{"compound": "alpha-quartz germanium dioxide", "system": "complex formed by a Si substitutional on Ge and a Hf substitutional on Ge, q = 0", "method": "DFT-r2SCAN", "remark": "such values missed their lab check", "initial-state O 1s binding-energy shift from the perfect crystal (one atom 0.7 Å from the defect's centre) [eV]": -0.89, "initial-state O 1s binding-energy shift from the perfect crystal (one atom 2.1 Å from the defect's centre) [eV]": -0.31, "initial-state O 1s binding-energy shift from the perfect crystal (one atom 2.6 Å from the defect's centre) [eV]": -0.57, "initial-state O 1s binding-energy shift from the perfect crystal (one atom 2.7 Å from the defect's centre) [eV]": -0.26, "initial-state O 1s binding-energy shift from the perfect crystal (one atom 2.9 Å from the defect's centre, the 3rd highest in value of 3 sorts there) [eV]": -0.57, "initial-state O 1s binding-energy shift from the perfect crystal (one atom 2.9 Å from the defect's centre, the 2nd highest in value of 3 sorts there) [eV]": -0.32}